Computed values

LiBaBe3F9 (R3) | r2SCAN | volume 13.6 A^3/atom